First-principles data

At the DFT-r2SCAN level, a neutral missing rhodium atom in L12 NbRh₃ (μ_Rh at the Rh-rich limit) shows an unrelaxed formation energy E_f of 2.91 eV and a change in total magnetic moment of 0.0 μ_B. According to r2SCAN+U, a neutral missing vanadium atom in V₆O₁₃ in C2/m (Wyckoff 4i, x = 0.15, y = 0, z = 0.0, vanadium-rich growth) has an unrelaxed formation energy E_f of 9.64 eV and a change in total magnetic moment of -5 μ_B. According to DFT-r2SCAN, a neutral missing iron atom in FePd₂Se₂ in Ibam (μ_Fe at the Fe-rich limit) has an unrelaxed formation energy E_f of 0.73 eV and a change in total magnetic moment of 1.9 μ_B. According to DFT-r2SCAN, a neutral missing oxygen atom in CaSn₂O₅ in P-1 (Wyckoff 2i, x = 0.3, y = 0.37, z = 0.65, oxygen-rich growth) has an unrelaxed formation energy E_f of 4.30 eV and a change in total magnetic moment of 0.0 μ_B. At the DFT-r2SCAN level, a neutral missing silicon atom in alpha-SrSiO₃ (in the silicon-rich limit, 4e position at fractional coordinates 0, 0.83, 0.25) shows an unrelaxed formation energy E_f of 15.57 eV and a change in total magnetic moment of 2 μ_B. According to DFT-r2SCAN, a neutral missing zinc atom in DyZn₂ in Imma (μ_Zn at the Zn-rich limit) has an unrelaxed formation energy E_f of 1.85 eV. At the DFT-r2SCAN level, a neutral missing aluminum atom in ordered Sc₀.₁₂₅Al₀.₈₇₅N in Cm (Al-rich growth, Wyckoff site 4b at x = 0.34, y = 0.25, z = 0.17) shows an unrelaxed formation energy E_f of 10.22 eV and a change in total magnetic moment of 3 μ_B. According to DFT-r2SCAN, a neutral missing bismuth atom in eulytite (Bi₄Si₃O₁₂) (μ_Bi at the Bi-rich limit) has an unrelaxed formation energy E_f of 9.59 eV and a change in total magnetic moment of 3 μ_B. At the DFT-r2SCAN level, a neutral N vacancy in Ti2ZnN in P63/mmc (N-rich) shows an unrelaxed formation energy E_f of 5.13 eV and a change in total magnetic moment of 0.0 μ_B. At the DFT-r2SCAN level, a neutral missing hydrogen atom in K₂Ru(SO₄)₂·6H₂O in P2₁/c (in the hydrogen-rich limit, 4e position at fractional coordinates 0.35, 0.56, 0.41) shows an unrelaxed formation energy E_f of 1.59 eV. At the DFT-r2SCAN level, a neutral missing carbon atom in Ta₂C in Pnnm (μ_C at the C-rich limit) shows an unrelaxed formation energy E_f of 3.05 eV and a change in total magnetic moment of 0.0 μ_B. At the DFT-r2SCAN level, a neutral missing oxygen atom in YBiO₃ in Pnma (Wyckoff 4c, x = 0.45, y = 0.25, z = 0.65, oxygen-rich) shows an unrelaxed formation energy E_f of 5.00 eV and a change in total magnetic moment of 0.0 μ_B. At the DFT-r2SCAN level, a neutral missing iron atom in Fe₆Ge₅ in C2/m (in the iron-rich limit, 4e position at fractional coordinates 0.25, 0.25, 0) shows an unrelaxed formation energy E_f of 0.74 eV and a change in total magnetic moment of -1.8 μ_B. According to r2SCAN+U, a neutral P vacancy in Co2O(PO4) in I41/amd (P-rich) (remark: Another defect let the crystal relax to a form that is 17 meV per atom lower, so the crystal is unstable at 0 K, and these numbers are for the undistorted form) has an unrelaxed formation energy E_f of 15.63 eV and a change in total magnetic moment of 0.8 μ_B. At the DFT-r2SCAN level, a neutral missing oxygen atom in ordered Mg₀.₂₅Zn₀.₇₅O in Pmn2₁ (O-rich growth, Wyckoff site 4b at x = 0.25, y = 0.33, z = 0.12) shows an unrelaxed formation energy E_f of 4.95 eV and a change in total magnetic moment of 0.0 μ_B. According to DFT-r2SCAN, a neutral missing oxygen atom in monoclinic Y₂O₃ in C2/m (2a site (0, 0, 0), O-rich conditions) has an unrelaxed formation energy E_f of 6.92 eV and a change in total magnetic moment of 0.0 μ_B.